[MACE-MPA-0+D3(BJ) (machine-learned potential)] TiCO4 (P63mc): lowest optical phonon at the zone centre (negative if imaginary) = -125.8 cm⁻¹
[MACE-MPA-0 (machine-learned potential)] RuPdSi2 (Pmn21): lowest optical phonon at the zone centre (negative if imaginary) = 98.68 cm⁻¹
[PBE] NbMoN2 (P-6m2): lowest optical phonon at the zone centre (negative if imaginary) = 136.5 cm⁻¹
[MACE-MPA-0 (machine-learned potential)] Ru4CuAl5 (P-6m2): lowest optical phonon at the zone centre (negative if imaginary) = 53.93 cm⁻¹
[PET-OMat-S+D3(BJ) (machine-learned potential)] Zr2N2S (P-3m1), (11-20)-plane biaxial strain: +2.4%: lowest optical phonon at the zone centre (negative if imaginary) = 149.8 cm⁻¹
[PBE+D3(BJ)] BiSbSe2Te (R3m): lowest optical phonon at the zone centre (negative if imaginary) = 50.17 cm⁻¹
[RPBE] rutile-type CoF2 (remark: not the ground state): lowest optical phonon at the zone centre (negative if imaginary) = 60.71 cm⁻¹
[MACE-MPA-0 (machine-learned potential)] NiCuAl (P3m1): lowest optical phonon at the zone centre (negative if imaginary) = 107.0 cm⁻¹
[PBEsol] hcp Al: lowest optical phonon at the zone centre (negative if imaginary) = 146.3 cm⁻¹
[PBEsol] CrOBr, free-standing 2D crystal: lowest optical phonon at the zone centre (negative if imaginary) = 53.59 cm⁻¹
[MACE-MPA-0 (machine-learned potential)] Ru2PdNiSi4 (Pm): lowest optical phonon at the zone centre (negative if imaginary) = 103.3 cm⁻¹
[PET-OMat-S (machine-learned potential)] Cu2Al3 (P-3m1): lowest optical phonon at the zone centre (negative if imaginary) = 118.5 cm⁻¹
[RPBE] Ga (Cmce), (001)-plane biaxial strain: -3.6%: lowest optical phonon at the zone centre (negative if imaginary) = 82.58 cm⁻¹
[PW91] HfSSe, free-standing 2D crystal, under an in-plane biaxial strain of +1.6%: lowest optical phonon at the zone centre (negative if imaginary) = 100.1 cm⁻¹
[PBE] ScSbSe2Te, free-standing 2D crystal: lowest optical phonon at the zone centre (negative if imaginary) = 47.06 cm⁻¹
[MACE-MPA-0 (machine-learned potential)] RuCoSi4 (R-3m): lowest optical phonon at the zone centre (negative if imaginary) = 86.15 cm⁻¹
[r²SCAN] GaP (R-3m): lowest optical phonon at the zone centre (negative if imaginary) = 81.89 cm⁻¹
[MACE-MPA-0 (machine-learned potential)] PbSi6C7 (R3m): lowest optical phonon at the zone centre (negative if imaginary) = 62.55 cm⁻¹
[MACE-MPA-0 (machine-learned potential)] Sr2AlNbO6 (P4/mmm): lowest optical phonon at the zone centre (negative if imaginary) = 24.44 cm⁻¹
[optB88-vdW] CaLa2Sc (P-3m1): lowest optical phonon at the zone centre (negative if imaginary) = 37.45 cm⁻¹
[LDA] Ga3AlAs4 (P3m1): lowest optical phonon at the zone centre (negative if imaginary) = 50.15 cm⁻¹
[PBEsol] HfSi4C5 (I-4): lowest optical phonon at the zone centre (negative if imaginary) = 200.2 cm⁻¹, mean electronic relative permittivity = 9.590, long-wavelength refractive index (mean over directions) = 3.097
[PBE] BaIn4Si3 (P4/mmm): lowest optical phonon at the zone centre (negative if imaginary) = 38.72 cm⁻¹
[PET-MAD-S 1.6 (machine-learned potential)] La2NF2Br (P-6m2): lowest optical phonon at the zone centre (negative if imaginary) = -189.7 cm⁻¹